formula, space group, theory, calculated min. direct gap [eV], calculated band gap including spin-orbit coupling [eV], mass density [g cm⁻³], energy above the lowest-energy combination of other phases [meV per atom]
Hf2MgLi2N4, #166, r2SCANh, 3.55, 2.52, 7.98, 9